Calculated properties

When RuAl2 in I4/mmm (at 300 K) is calculated with r2SCAN, the median free path of the heat carriers is 28 nm, the median heat-carrier speed is 3.6 km s⁻¹ and the thermal-conductivity-weighted median phonon lifetime is 7.5 ps.